[vdW-DF3-opt2] HgZnSeTe [I212121], at 8 GPa: volume per atom = 26 Å³ per atom
[GGA-PBEsol] La2GaTe [P4/mmm]: volume per atom = 31 Å³ per atom
[SCAN+rVV10] SrCaSe4 [P2/c]: volume per atom = 28 Å³ per atom
[CHGNet 0.3.0 (machine-learned potential)] dihafnium selenide [P63/mmc]: volume per atom = 21 Å³ per atom
[HSE06] SnPbSi2CGe3 [Cm]: volume per atom = 22 Å³ per atom
[r2SCAN-L] GaAl2BAs4 [P3m1]: volume per atom = 21 Å³ per atom
[r2SCAN+D4] CsCaP [P4/nmm], (001) biaxial strain, ε = +0.5%: volume per atom = 35 Å³ per atom
[HSE06] TaCo2B2 [I4/mmm], (110) biaxial strain, ε = -1.5%: volume per atom = 9 Å³ per atom
[SevenNet-0 (machine-learned potential)] MgSnP2O8 [C2/m], (100) biaxial strain, ε = -1.5%: volume per atom = 12 Å³ per atom
[HSE06] CsSrH2F [P4/mmm]: volume per atom = 23 Å³ per atom
[mBEEF] A15 Mo3Al: volume per atom = 15 Å³ per atom
[r²SCAN] FeGeF6 [R-3]: volume per atom = 12 Å³ per atom